DFT results

ZrSn2S2Se4 (C2/m), at 1 GPa by HSE06+D3(BJ) => theoretical smallest valence-to-conduction band gap at the same k-point 1.171 eV
NaAuHPS4 (P1) by optPBE-vdW => electron band mass 1.19 m_e
BeRbBr₂Cl (Cmc2₁) by r²SCAN-L => electron band mass 0.40 m_e
CsMgRbF₄ (I4mm) by DFT-LDA => electron band mass 0.46 m_e
PtSnTiS₆ (P3m1) by r²SCAN (remark: doubtful: it includes the strain energy of another functional's geometry) => formation energy per atom -0.8 eV per atom
Tl₄PI (R-3m), constrained to the Cs₄PI lattice by PET-OMat-S (machine-learned potential) => lowest ω_opt(Γ) (< 0 if imaginary) -82.67 cm^-1
WTaSe₃Te (P3m1), under biaxial strain of +3% in the (0001) plane, other dimensions fixed by rVV10 (remark: without LO-TO splitting) => top zone-centre optical mode 260 cm^-1
CsBe4P2As (P4/mmm) by HSE => theoretical bandgap energy 1.1 eV